Simulation summary

| Formula | Space group | Theory | Remark | E_form [eV per atom] |
|---|---|---|---|---|
| orthorhombic zirconium monogermanide (ZrGe) | Cmcm, No. 63 | PBE | doubtful: it includes the strain energy of another functional's geometry | -0.57 |
| trigonal GeSn4C | P3m1, No. 156 | PBEsol | - | 0.53 |
| rhombohedral W2Se3S | R3m, No. 160 | rev-vdW-DF2 | - | -0.65 |
| trigonal Sn4S2Se3Te3 | P3m1, No. 156 | r2SCAN+rVV10 | doubtful: it includes the strain energy of another functional's geometry | -0.33 |
| orthorhombic Ga3AlAsP2Sb | Amm2, No. 38 | r²SCAN | - | -0.45 |
| monoclinic Al2PAs | Cm, No. 8 | PBE+D3(BJ) | doubtful: it includes the strain energy of another functional's geometry | -0.49 |
| orthorhombic TiTa2NbO8 | Imm2, No. 44 | PBEsol | - | -2.78 |
| rhombohedral Mg2SbCl | R3m, No. 160 | PBEsol | - | -0.66 |
| orthorhombic Hf2CAl | Imm2, No. 44 | LDA | doubtful: it includes the strain energy of another functional's geometry | -0.28 |
| rhombohedral ZrHf2N4 | R3m, No. 160 | PBEsol | - | -1.67 |
| tetragonal Pb2BiNbO6 | P4/mmm, No. 123 | PBEsol | doubtful: it includes the strain energy of another functional's geometry | -1.52 |
| tetragonal Ca2BiNbO6 | P4/mmm, No. 123 | LAK | doubtful: it includes the strain energy of another functional's geometry | -2.28 |